TaHfCN(11-20) surface (space group P3m1), 6.2 Å slab | EV93 | density of states within about 0.2 eV of the Fermi energy: 0.543 states/eV per atom
Zr2Zn3 (space group Cmcm), (001) surface, 6.3 Å film | r²SCAN | density of states within about 0.2 eV of the Fermi energy: 0.975 states/eV per atom
BaRh2Zn (space group R3m), (11-20) surface, 4.4 Å film | rev-vdW-DF2 | density of states within about 0.2 eV of the Fermi energy: 1.081 states/eV per atom
Pd8PtAs2(110) surface (space group C2/m), 3.8 Å slab | HSE | density of states within about 0.2 eV of the Fermi energy: 0.430 states/eV per atom
CaScSe2 (space group P4/mmm) | WC | density of states within about 0.2 eV of the Fermi energy: 0.436 states/eV per atom | ⟨vF⟩: 5.407 10⁵ m/s
Y2Pd4Sn (space group R-3m) | GGA-PBEsol | density of states within about 0.2 eV of the Fermi energy: 0.446 states/eV per atom | arithmetic mean of the Voigt and Reuss shear moduli: 30.08 GPa | Young's modulus E in the Hill approximation: 82.64 GPa | C11: 182.8 GPa | C12: 128.2 GPa | C13: 80.19 GPa
CrPdO4(110) surface (space group I41md), 8.9 Å slab | GGA-PBEsol | density of states within about 0.2 eV of the Fermi energy: 0.326 states/eV per atom | spin polarization near the Fermi level: 37.85 % | largest on-site spin moment: 1.473 μ_B
Zr2BTe (space group P63/mmc) | GGA-PBEsol | density of states within about 0.2 eV of the Fermi energy: 0.526 states/eV per atom | arithmetic mean of the Voigt and Reuss shear moduli: 84.06 GPa | Young's modulus E in the Hill approximation: 206.8 GPa | C11: 206.6 GPa | C12: 76.28 GPa | C13: 86.35 GPa
SrPdAuAs2, (100) film, about 9 Å thick (on the ordered crystal's own axes), with Cd for the outermost Au | GGA-PBEsol | density of states within about 0.2 eV of the Fermi energy: 0.411 states/eV per atom
Al5Zn2Sr(010) surface (space group Immm), 11.0 Å slab | r2SCAN+SOC (remark: doubtful) | density of states within about 0.2 eV of the Fermi energy: 0.291 states/eV per atom
Ca2LaZn3 (space group P4/mmm) | HSE | density of states within about 0.2 eV of the Fermi energy: 0.661 states/eV per atom
NiCo4Fe(11-20) surface (space group P3m1), 7.4 Å slab | HSE (remark: doubtful: the cells may differ in a second way, such as a distortion that only some of them made, so their differences needn't come from the stated change) | density of states within about 0.2 eV of the Fermi energy: 0.209 states/eV per atom | spin polarization near the Fermi level: 14.36 %
NiIr4W5(110) surface (space group P4/mmm), 5.8 Å slab | r²SCAN | density of states within about 0.2 eV of the Fermi energy: 0.829 states/eV per atom
Zn5NiSc6(010) surface (space group Cmmm), 6.9 Å slab | GGA-PBEsol | density of states within about 0.2 eV of the Fermi energy: 1.143 states/eV per atom
Y6In2C (space group Fm-3m), (111) surface, 16.8 Å film | GGA-PBEsol | density of states within about 0.2 eV of the Fermi energy: 0.753 states/eV per atom
Ir2LaMg4(001) surface (space group P42/mnm), 10.0 Å slab | vdW-DF | density of states within about 0.2 eV of the Fermi energy: 0.436 states/eV per atom
hexagonal U2N3 | PBEsol+SOC | density of states within about 0.2 eV of the Fermi energy: 1.354 states/eV per atom | largest on-site spin moment: 1.189 μ_B | maximum absolute m_orb over all atomic sites: 1.212 μ_B
NaCl-type ThC(001) surface, 10.6 Å slab | rev-vdW-DF2 | density of states within about 0.2 eV of the Fermi energy: 0.373 states/eV per atom
AgCu3 (space group P4/mmm), (110) surface, 5.7 Å film | r²SCAN | density of states within about 0.2 eV of the Fermi energy: 0.349 states/eV per atom
AgW6(110) surface (space group C2/m), 8.1 Å slab | r2SCAN+rVV10 | density of states within about 0.2 eV of the Fermi energy: 0.779 states/eV per atom
GaTi6N, (11-20) slab, approximately 12 Å thick, indexed in the ordered unit cell, with Hf on the outermost Ti sites | optB88-vdW | density of states within about 0.2 eV of the Fermi energy: 1.184 states/eV per atom
BiY4Te3(100) surface (space group I4/mmm), 15.3 Å slab | r2SCAN+SOC | density of states within about 0.2 eV of the Fermi energy: 0.454 states/eV per atom
Ti4C2SSe (space group P-6m2) | r²SCAN | density of states within about 0.2 eV of the Fermi energy: 0.277 states/eV per atom
Pd5Sc4Ca (space group P4/mmm) | DFT-LDA | density of states within about 0.2 eV of the Fermi energy: 0.592 states/eV per atom